At the PBEsol ΔSCF on r2SCAN+rVV10 geometries level, a Cl atom (bonded to Mo, and to Hf of the surface; Cl-Mo 2.69 Å, Cl-surface Hf 2.54 Å) of intact adsorbed MoOCl4 on clean monoclinic HfO$_2$(-111) slab (at a coverage of 0.76/nm²) (remark: its lab check passed, but had no case like this) shows an E$_B$(Cl 2p3/2) (adsorbate-free surface E$_{vac}$ = 0, calibrated to one experimental line) of 203.53 eV. At the HSE06 ΔSCF on r2SCAN+rVV10 geometries level, a Cl atom (bonded to Al; accepting 3 H bonds from N; one of 2 alike) of intact adsorbed AlCl3 on (10-10) surface of AlN with one NH$_2$ group bound to each outermost aluminum atom and one hydrogen atom to each outermost nitrogen atom (at a coverage of 1.08/nm²) (remark: its lab check passed, but had no case like this) shows an E$_B$(Cl 2p3/2) (adsorbate-free surface E$_{vac}$ = 0, calibrated to one experimental line) of 202.12 eV. According to HSE06 ΔSCF on r2SCAN+rVV10 geometries, a Cl atom (bonded to In of the surface) of reacted HCl (split into Cl (on In) and H (on O)) on fluorinated (111)-oriented bixbyite In$_2$O$_3$ surface with 3.4 μ-F per nm² (at a coverage of 0.56/nm²) (remark: its lab check passed, but had no case like this; other products may be lower) has an E$_B$(Cl 2p3/2) (adsorbate-free surface E$_{vac}$ = 0, calibrated to one experimental line) of 203.92 eV. According to PBEsol ΔSCF on r2SCAN+rVV10 geometries, a Cl atom (in Cl2Mo; bonded to Mo; Cl-Mo 2.24 Å) of the adsorbed product of the step O-H* + (O)2MoCl3* → (O)3MoCl2* + HCl (earlier: MoCl5 binds at O-H and loses Cl as HCl, then the grafted group loses Cl as HCl to another O-H) on amorphous SiO2 with 4.1 OH per nm² (coverage 0.69 per nm²) (remark: its lab check passed, but had no case like this; one small patch, and a learned potential made the glass; the surface is metastable, as it has a lower form; the product may have lower forms) has an E$_B$(Cl 2p3/2) (adsorbate-free surface E$_{vac}$ = 0, calibrated to one experimental line) of 205.37 eV.